DFT results

Formula, System, Functional, Remark, Result
interstitial N segregated to the NiAl(110)/α-quartz SiO2(0001) interface with O termination of the SiO2, "interfacial solute density of one atom per 1.74 nm², 15:8 surface cells in coincidence at 30°, SiO2 side strained by 2.9% and 0.8%", r2SCAN, "not checked against measurements; an idealized interface, with no sites tried inside the SiO2; the partner has distorted", interstitial segregation energy from bulk NiAl at the lowest-energy segregation site (negative if exothermic) -2.63 eV
F_i at the Σ3 (112)[1-10] STGB in CsCl-type NiAl, Γ = 1/0.80 atoms/nm², RPBE, not checked against measurements, interstitial segregation energy from bulk NiAl at the lowest-energy segregation site (negative if exothermic) -0.81 eV
NiAl(110)/Ru(0001) coincidence interface containing interstitial oxygen, "site: most stable interstitial, area per solute: 0.93 nm², matched surface cells: 8:15, rotation: 30°, Ru strain: -0.2% and -2.2%", r2SCAN, "not checked against measurements; an idealized interface, with no sites tried inside the Ru", segregation energy relative to an interstitial site in bulk NiAl (negative = favourable) -0.72 eV
NiAl(110)/WC-type TaN(0001) CSL heterointerface (Ta-terminated TaN) with interstitial H, "most stable interstitial site, one solute atom per 1.51 nm², matched at 13:20 surface cells, rotated by 16.1°, TaN strained by 1.5% and -0.6%", r2SCAN, "not checked against measurements; an idealized interface, with no sites tried inside the TaN", segregation energy relative to an interstitial site in bulk NiAl (negative = favourable) -0.89 eV
interstitial B at the coincidence interface of NiAl(110) with two sheets of graphene, "one solute in every 1.04 nm², 9:20 surface cells coincident, 30° twist, graphene lattice strained by 0.8% and -1.2%", r2SCAN+rVV10, "not checked against measurements; an idealized interface, with no sites tried inside the graphene", interstitial segregation energy from bulk NiAl at the lowest-energy segregation site (negative if exothermic) -2.36 eV
interstitial B at the coincidence interface of NiAl(110) with bcc Ta(110), "Γ = 1/0.70 atoms/nm², 2:3 interface supercell, twisted by 0°, Ta lattice strained 0.1% and 0.1%", RPBE, "not checked against measurements; an idealized interface, with no sites tried inside the Ta", interstitial segregation energy from bulk NiAl at the lowest-energy segregation site (negative if exothermic) -3.71 eV
interstitial O at the metastable form of the coincidence interface of NiAl(110) with N-terminated wurtzite AlN(000-1), "interfacial solute density of one atom per 0.93 nm², 8:11 surface cells in coincidence at 12.4°, AlN side strained by 3.7% and -2.7%", PBEsol, "not checked against measurements; an idealized interface, with no sites tried inside the AlN; the clean interface may be only metastable", interstitial segregation energy from bulk NiAl at the lowest-energy segregation site (negative if exothermic) -2.42 eV